Calculated properties

With PBEsol+SOC + Landauer transport, we obtain for Ti at the Σ9 symmetric tilt GB in bcc W with boundary plane (114) and tilt axis [1-10] (substitutional (W replaced), solute loading 1.17 atoms per nm²) (remark: the same calculation in r2SCAN missed its lab check on pure metals' clean boundaries; may not be converged) an impurity-induced excess boundary resistance (resistance × area) of -0.040 fΩ m², an area-normalized resistance of 1.55 fΩ m², a R̄ of 55.6 % and an area-normalized Landauer conductance of 0.3583 ×10¹⁵ S/m². With PBEsol + Landauer transport, we obtain for tin on the Ru sublattice at the Σ3 (111)[1-10] symmetric tilt grain boundary in RuAl with the CsCl structure (solute coverage 3.24 atoms/nm²) (remark: the same calculation in r2SCAN missed its lab check on pure metals' clean boundaries; the solute hardly binds there; the solute's site lies off the boundary plane; may not be converged) an impurity-induced excess boundary resistance (resistance × area) of 0.25 fΩ m², an area-normalized resistance of 1.75 fΩ m², a R̄ of 70.8 % and an area-normalized Landauer conductance of 0.4047 ×10¹⁵ S/m².